| Compound | System | Theory | Remark | Optical dielectric constant along the a axis | ε^∞_bb | ε$_{∞}$ along c |
|---|---|---|---|---|---|---|
| Zr-substituted perovskite SrTiO$_{3}$ (1 Zr on Ti sites per 4 formula units) | (001) film at +2% biaxial strain, space group P1, pseudocubic axes a ≤ b | PBEsol on r2SCAN+rVV10 geometries | this method missed its lab check; for one orientation of the dopants | 5.35 | 5.35 | 5.55 |
| rutile TiO$_{2}$ with 2 In_Ti and 2 H_i per 8-f.u. cell | lowest arrangement found, stress-free, space group Ima2, the ideal rutile cell's axes a ≤ b | LDA | the same calculation in PBEsol on the r2SCAN+rVV10 structure missed its lab check | 5.97 | 5.97 | 6.47 |
| 16-formula-unit anatase TiO$_{2}$ cell containing 1 Mg_Ti and 1 oxygen vacancy (V_O) | lowest arrangement found, stress-free, space group Pm, the ideal anatase cell's axes a ≤ b | PBEsol on r2SCAN+rVV10 geometries | this method missed its lab check | 6.41 | 6.12 | 5.87 |
| TiO$_{2}$ crystallized in the anatase phase | (101) film at -3% biaxial strain, space group C2/m, the ideal anatase cell's axes | GGA-PBEsol | the same calculation in PBEsol on the r2SCAN+rVV10 structure missed its lab check | 6.46 | 7.07 | 6.14 |
| perovskite (SrTiO$_{3}$)_8 cell with 1 O missing and Mg occupying 1 of the Ti positions | lowest arrangement found, stress-free, space group P1, pseudocubic axes a ≤ b ≤ c | PBEsol on r2SCAN+rVV10 geometries | this method missed its lab check; its symmetry isn't settled | 5.69 | 5.68 | 5.70 |
| perovskite modification of SrTiO$_{3}$ | (110) film at -1% biaxial strain, space group Imm2, pseudocubic axes a ≤ b | PBEsol on r2SCAN+rVV10 geometries | this method missed its lab check | 6.31 | 6.31 | 6.32 |
| rocksalt MgO with 4 Mg replaced by Be in a supercell of 16 formula units | one quasi-random cell, stress-free, space group P1, pseudocubic axes a ≤ b ≤ c | PBEsol on r2SCAN+rVV10 geometries | this method missed its lab check | 3.17 | 3.18 | 3.17 |
| rutile TiO2 with 1 Ba for Ti and 1 O vacancy in 8 formula units | lowest arrangement found, stress-free, space group Cm, the ideal rutile cell's axes a ≤ b | GGA-PBEsol | the same calculation in PBEsol on the r2SCAN+rVV10 structure missed its lab check; the rutile cell is partly reconstructed | 5.22 | 5.22 | 5.72 |
| perovskite AgNbO3 | stress-free, space group P21/c, pseudocubic axes a ≤ b ≤ c | GGA-PBEsol | the same calculation in PBEsol on the r2SCAN+rVV10 structure missed its lab check | 7.47 | 7.47 | 7.01 |
| (Ga, P) co-doped anatase TiO$_{2}$ (1 Ga_Ti + 1 P_Ti in 16 f.u.) | lowest arrangement found, stress-free, space group P1, the ideal anatase cell's axes a ≤ b | LDA | the same calculation in PBEsol on the r2SCAN+rVV10 structure missed its lab check | 6.53 | 6.16 | 5.74 |
| a (101) superlattice of rutile TiO2 and GeO2 | 2 and 1 cation planes in turn, stress-free, space group P21/c, the ideal rutile cell's axes | LDA | the same calculation in PBEsol on the r2SCAN+rVV10 structure missed its lab check | 5.95 | 6.11 | 7.00 |
| Sc/Ta co-substituted rutile TiO$_{2}$ (1 Sc and 1 Ta per 16 f.u., each replacing one Ti) | lowest arrangement found, stress-free, space group Fmm2, the ideal rutile cell's axes a ≤ b | GGA-PBEsol | the same calculation in PBEsol on the r2SCAN+rVV10 structure missed its lab check | 6.97 | 6.97 | 8.14 |
| anatase TiO2 with 2 Mg for Ti and 2 O vacancies in 8 formula units | lowest arrangement found, stress-free, space group P21, the ideal anatase cell's axes a ≤ b | GGA-PBEsol | the same calculation in PBEsol on the r2SCAN+rVV10 structure missed its lab check; the anatase cell is probably only metastable; the anatase cell is partly reconstructed | 4.85 | 4.84 | 5.03 |
| 16-formula-unit anatase TiO$_{2}$ cell containing 1 Ba_Ti and 1 oxygen vacancy (V_O) | lowest arrangement found, stress-free, space group P1, the ideal anatase cell's axes a ≤ b | PBEsol on r2SCAN+rVV10 geometries | this method missed its lab check; the anatase cell is partly reconstructed | 6.54 | 6.23 | 5.93 |
| Er/Ta co-substituted rutile TiO$_{2}$ (1 Er and 1 Ta per 8 f.u., each replacing one Ti) | lowest arrangement found, stress-free, space group Cm, the ideal rutile cell's axes a ≤ b | PBEsol on r2SCAN+rVV10 geometries | this method missed its lab check | 6.31 | 6.31 | 7.32 |
| (Dy, Ta) co-doped anatase TiO$_{2}$ (1 Dy_Ti + 1 Ta_Ti in 8 f.u.) | lowest arrangement found, stress-free, space group P1, the ideal anatase cell's axes a ≤ b | GGA-PBEsol | the same calculation in PBEsol on the r2SCAN+rVV10 structure missed its lab check | 6.14 | 5.94 | 5.45 |